Calculated properties

## Y2RuPdAl4 in Amm2
r2SCAN meta-GGA results
Re(ε) at 633 nm: -2.8
imaginary part of the relative permittivity at 633 nm: 16

## Mn2TiSi in P4/mmm
r2SCAN meta-GGA results
partial DOS of Mn 3d states at EF per eV and Mn atom: 0.80
partial DOS of Ti 3d states at EF per eV and Ti atom: 0.41
partial DOS of Si 3p states at EF per eV and Si atom: 0.12